First-principles data

- GaSb (F-43m, No. 216), primary Ga recoil, bonded to 4 Sb, 144-atom cell at 0 K, kicked along [-1 1 0.2], 43° from pointing at a bonded neighbour, on a line that passes 0.6 Å from the Ga atom 4.3 Å ahead, one trajectory after a recoil of 7.57 eV: HSE06 on r2SCAN geometries (remark: not checked against measurements) stored defect energy after relaxation 4.65 eV